First-principles data

At the PBEsol + Boltzmann transport with a constant mean free path level, rock-salt YTe (Fm-3m) (r2SCAN structure) (remark: not checked against measurements; without dispersion, so weakly bound layers or chains may lie too far apart; the lattice has imaginary phonons at 295 K in one or more functionals) shows a transverse ordinary magnetoresistance Δρ/ρ0 (three-axis mean, B × mean free path = 100 T·nm) of 0.87 %, a transverse ordinary magnetoresistance Δρ/ρ0 (three-axis mean, B × mean free path = 1000 T·nm) of 14 %, an orbital Δρ∥/ρ0 averaged over three axes at Bℓ = 100 T·nm of 0.50 % and an orbital Δρ∥/ρ0 averaged over three axes at Bℓ = 1000 T·nm of 3.2 %.
At the r2SCAN + Boltzmann transport with a constant mean free path level, θ-CuAl2 (r2SCAN structure) (remark: not checked against measurements) shows a transverse ordinary magnetoresistance Δρ/ρ0 (three-axis mean, B × mean free path = 100 T·nm) of 2.3 %, a transverse ordinary magnetoresistance Δρ/ρ0 (three-axis mean, B × mean free path = 1000 T·nm) of 53 %, an orbital Δρ∥/ρ0 averaged over three axes at Bℓ = 100 T·nm of 1.8 % and an orbital Δρ∥/ρ0 averaged over three axes at Bℓ = 1000 T·nm of 31 %.
At the PBEsol + Boltzmann transport with a constant mean free path level, Y3SnC (Pm-3m) (r2SCAN structure) (remark: not checked against measurements) shows a transverse ordinary magnetoresistance Δρ/ρ0 (three-axis mean, B × mean free path = 100 T·nm) of 0.42 %, a transverse ordinary magnetoresistance Δρ/ρ0 (three-axis mean, B × mean free path = 1000 T·nm) of 12 %, an orbital Δρ∥/ρ0 averaged over three axes at Bℓ = 100 T·nm of 0.082 % and an orbital Δρ∥/ρ0 averaged over three axes at Bℓ = 1000 T·nm of 1.6 %.
According to LAK + Boltzmann transport with a constant mean free path, cubic YPt2 (Fd-3m) (r2SCAN structure) (remark: not checked against measurements) has a transverse ordinary magnetoresistance Δρ/ρ0 (three-axis mean, B × mean free path = 100 T·nm) of 1.4 %, a transverse ordinary magnetoresistance Δρ/ρ0 (three-axis mean, B × mean free path = 1000 T·nm) of 53 %, an orbital Δρ∥/ρ0 averaged over three axes at Bℓ = 100 T·nm of 0.45 % and an orbital Δρ∥/ρ0 averaged over three axes at Bℓ = 1000 T·nm of 9.4 %.
At the PBEsol + Boltzmann transport with a constant mean free path level, hexagonal Y5Ir3 (P63/mcm) (r2SCAN structure) (remark: not checked against measurements; the structure isn't fully relaxed) shows a transverse ordinary magnetoresistance Δρ/ρ0 (three-axis mean, B × mean free path = 100 T·nm) of 3.7 %, a transverse ordinary magnetoresistance Δρ/ρ0 (three-axis mean, B × mean free path = 1000 T·nm) of 86 %, an orbital Δρ∥/ρ0 averaged over three axes at Bℓ = 100 T·nm of 1.7 % and an orbital Δρ∥/ρ0 averaged over three axes at Bℓ = 1000 T·nm of 22 %.
At the HSE06 + Boltzmann transport with a constant mean free path level, α-ThSi2-type LaGe2 (I41/amd) (r2SCAN structure) (remark: not checked against measurements) shows a transverse ordinary magnetoresistance Δρ/ρ0 (three-axis mean, B × mean free path = 100 T·nm) of 3.2 %, a transverse ordinary magnetoresistance Δρ/ρ0 (three-axis mean, B × mean free path = 1000 T·nm) of 85 %, an orbital Δρ∥/ρ0 averaged over three axes at Bℓ = 100 T·nm of 1.9 % and an orbital Δρ∥/ρ0 averaged over three axes at Bℓ = 1000 T·nm of 33 %.
At the PBEsol + Boltzmann transport with a constant mean free path level, trigonal HgPt2Se3 (P-3m1) (r2SCAN structure) (remark: not checked against measurements) shows a transverse ordinary magnetoresistance Δρ/ρ0 (three-axis mean, B × mean free path = 100 T·nm) of 9.1 %, a transverse ordinary magnetoresistance Δρ/ρ0 (three-axis mean, B × mean free path = 1000 T·nm) of 240 %, an orbital Δρ∥/ρ0 averaged over three axes at Bℓ = 100 T·nm of 3.7 % and an orbital Δρ∥/ρ0 averaged over three axes at Bℓ = 1000 T·nm of 37 %.
At the LAK + Boltzmann transport with a constant mean free path level, SrIrP (P213) (r2SCAN structure) (remark: not checked against measurements) shows a transverse ordinary magnetoresistance Δρ/ρ0 (three-axis mean, B × mean free path = 100 T·nm) of 0.75 %, a transverse ordinary magnetoresistance Δρ/ρ0 (three-axis mean, B × mean free path = 1000 T·nm) of 39 %, an orbital Δρ∥/ρ0 averaged over three axes at Bℓ = 100 T·nm of 0.31 % and an orbital Δρ∥/ρ0 averaged over three axes at Bℓ = 1000 T·nm of 9.7 %.
At the LAK + Boltzmann transport with a constant mean free path level, tetragonal BaRu2P2 (I4/mmm) (r2SCAN structure) (remark: not checked against measurements) shows a transverse ordinary magnetoresistance Δρ/ρ0 (three-axis mean, B × mean free path = 100 T·nm) of 0.40 %, a transverse ordinary magnetoresistance Δρ/ρ0 (three-axis mean, B × mean free path = 1000 T·nm) of 25 %, an orbital Δρ∥/ρ0 averaged over three axes at Bℓ = 100 T·nm of 0.12 % and an orbital Δρ∥/ρ0 averaged over three axes at Bℓ = 1000 T·nm of 4.5 %.
According to r2SCAN + spin-orbit coupling + Boltzmann transport with a constant mean free path, FeB-type YPt (Pnma) (r2SCAN structure, axes b < c < a) (remark: not checked against measurements) has a transverse ordinary magnetoresistance Δρ/ρ0 (three-axis mean, B × mean free path = 100 T·nm) of 1.8 %, a transverse ordinary magnetoresistance Δρ/ρ0 (three-axis mean, B × mean free path = 1000 T·nm) of 59 %, an orbital Δρ∥/ρ0 averaged over three axes at Bℓ = 100 T·nm of 0.72 % and an orbital Δρ∥/ρ0 averaged over three axes at Bℓ = 1000 T·nm of 14 %.
According to HSE06 + Boltzmann transport with a constant mean free path, hexagonal HfPtAl (P-62m) (r2SCAN structure) (remark: not checked against measurements) has a transverse ordinary magnetoresistance Δρ/ρ0 (three-axis mean, B × mean free path = 100 T·nm) of 0.82 %, a transverse ordinary magnetoresistance Δρ/ρ0 (three-axis mean, B × mean free path = 1000 T·nm) of 27 %, an orbital Δρ∥/ρ0 averaged over three axes at Bℓ = 100 T·nm of 0.43 % and an orbital Δρ∥/ρ0 averaged over three axes at Bℓ = 1000 T·nm of 10 %.
At the PBEsol + Boltzmann transport with a constant mean free path level, tetragonal Lu2MgGe2 (P4/mbm) (r2SCAN structure) (remark: not checked against measurements) shows a transverse ordinary magnetoresistance Δρ/ρ0 (three-axis mean, B × mean free path = 100 T·nm) of 2.1 %, a transverse ordinary magnetoresistance Δρ/ρ0 (three-axis mean, B × mean free path = 1000 T·nm) of 58 %, an orbital Δρ∥/ρ0 averaged over three axes at Bℓ = 100 T·nm of 1.2 % and an orbital Δρ∥/ρ0 averaged over three axes at Bℓ = 1000 T·nm of 22 %.
According to r2SCAN + spin-orbit coupling + Boltzmann transport with a constant mean free path, Zr2SbP (P63/mmc) (r2SCAN structure) (remark: not checked against measurements) has a transverse ordinary magnetoresistance Δρ/ρ0 (three-axis mean, B × mean free path = 100 T·nm) of 5.1 %, a transverse ordinary magnetoresistance Δρ/ρ0 (three-axis mean, B × mean free path = 1000 T·nm) of 140 %, an orbital Δρ∥/ρ0 averaged over three axes at Bℓ = 100 T·nm of 2.3 % and an orbital Δρ∥/ρ0 averaged over three axes at Bℓ = 1000 T·nm of 28 %.
At the PBEsol + Boltzmann transport with a constant mean free path level, tetragonal Ru2Al3 (I4/mmm) (r2SCAN structure) (remark: not checked against measurements) shows a transverse ordinary magnetoresistance Δρ/ρ0 (three-axis mean, B × mean free path = 100 T·nm) of 0.71 %, a transverse ordinary magnetoresistance Δρ/ρ0 (three-axis mean, B × mean free path = 1000 T·nm) of 26 %, an orbital Δρ∥/ρ0 averaged over three axes at Bℓ = 100 T·nm of 0.14 % and an orbital Δρ∥/ρ0 averaged over three axes at Bℓ = 1000 T·nm of 7.2 %.
At the LAK + Boltzmann transport with a constant mean free path level, hexagonal Hf3Al3C5 (P63/mmc) (r2SCAN structure) (remark: not checked against measurements) shows a transverse ordinary magnetoresistance Δρ/ρ0 (three-axis mean, B × mean free path = 100 T·nm) of 0.75 %, a transverse ordinary magnetoresistance Δρ/ρ0 (three-axis mean, B × mean free path = 1000 T·nm) of 45 %, an orbital Δρ∥/ρ0 averaged over three axes at Bℓ = 100 T·nm of 0.016 % and an orbital Δρ∥/ρ0 averaged over three axes at Bℓ = 1000 T·nm of 0.60 %.
At the r2SCAN + spin-orbit coupling + Boltzmann transport with a constant mean free path level, C15b MgCu4Sn (r2SCAN structure) (remark: not checked against measurements) shows a transverse ordinary magnetoresistance Δρ/ρ0 (three-axis mean, B × mean free path = 100 T·nm) of 1.3 %, a transverse ordinary magnetoresistance Δρ/ρ0 (three-axis mean, B × mean free path = 1000 T·nm) of 61 %, an orbital Δρ∥/ρ0 averaged over three axes at Bℓ = 100 T·nm of 0.41 % and an orbital Δρ∥/ρ0 averaged over three axes at Bℓ = 1000 T·nm of 11 %.